[ωB97X-D3(BJ)] gaseous WO2(OiPr)2⁺, doublet, cation of: diisopropoxodioxotungsten: zero-point energy correction = 5.540 eV
[ωB97X-D3(BJ)] gaseous Sc(vinyl)Cl2, name: dichloro(vinyl)scandium: zero-point energy correction = 1.174 eV, harmonic wavenumber of the lowest-frequency vibration = 29 cm-1, max. harmonic vib. freq. = 3217 cm-1
[ωB97X-D3(BJ)] gaseous Ir(C2H4)2⁺, singlet, cation of: bis(ethylene)iridium (remark: a ground state's spin is unsure; the ion may have a lower form): zero-point energy correction = 2.987 eV
[ωB97X-D3(BJ)] gaseous RuOF3⁺, triplet, cation of: trifluorooxoruthenium: zero-point energy correction = 0.279 eV, harmonic wavenumber of the lowest-frequency vibration = 130 cm-1, max. harmonic vib. freq. = 1116 cm-1
[ωB97X-D3(BJ)] gaseous SnH2(C2H4)⁻, doublet, in loosely held pieces, anion of: (ethylene)dihydridotin: zero-point energy correction = 1.674 eV
[ωB97X-D3(BJ)] gaseous As(SH)3⁺, doublet, cation of: tris(sulfanyl)arsine: zero-point energy correction = 0.814 eV, harmonic wavenumber of the lowest-frequency vibration = 124 cm-1, max. harmonic vib. freq. = 2714 cm-1
[ωB97X-D3(BJ)] gaseous InCpCl2, name: dichloro(cyclopentadienyl)indium: zero-point energy correction = 2.335 eV
[ωB97X-D3(BJ)] gaseous InMe(hfac)⁺, singlet, cation of: (hexafluoroacetylacetonato)(methyl)indium: zero-point energy correction = 2.842 eV
[ωB97X-D3(BJ)] gaseous GeH2(CO), name: carbonyldihydridogermanium: zero-point energy correction = 0.571 eV, harmonic wavenumber of the lowest-frequency vibration = 229 cm-1, max. harmonic vib. freq. = 2210 cm-1
[ωB97X-D3(BJ)] gaseous SiH3(Me-amd)⁺, doublet, rearranged, cation of: (N,N'-dimethylacetamidinato)silane: zero-point energy correction = 4.440 eV
[ωB97X-D3(BJ)] gaseous CF2Cl⁺, singlet, cation of: chlorodifluoromethyl radical: zero-point energy correction = 0.342 eV
[ωB97X-D3(BJ)] gaseous RuCpCl⁻, doublet, anion of: chloro(cyclopentadienyl)ruthenium (remark: a ground state's spin is unsure): zero-point energy correction = 2.247 eV